## palmierite-type Sr3V2O8, (01-15) face
G0W0 from r2SCAN, with the vacuum from r2SCAN results
remark: about 2.6 eV less on a face of like energy; the crystal distorts in a learned potential
IP (G0W0): 7.96 eV
EA (G0W0): 1.80 eV

## CaMg2Zr3N6 [Fddd, No. 70], (130) face
r²SCAN results
ionization energy: 3.82 eV

## Co2Mn4O11 [P-1, No. 2]
r2SCAN+U results
B_0: 215 GPa

## Bi3AsO6 [P-1, No. 2]
r²SCAN results
formation enthalpy: -1.28 eV atom⁻¹